Q: What does r²SCAN+rVV10 give for non-polar orthorhombic (Pbcn) HfO2 with Y on 6.25% of the cation sites and Ta on 6.25% of the cation sites (clamped to the polar phase's (001) plane at 0% biaxial strain, in its own lowest orientation, one quasi-random Hf28Y2Ta2O64 cell)?
A: The Bader charge of Y (average) is 2.27 e, the Bader charge of Hf (average) is 2.74 e, the Bader charge of Ta (average) is 3.05 e and the Bader charge of O (average) is -1.37 e.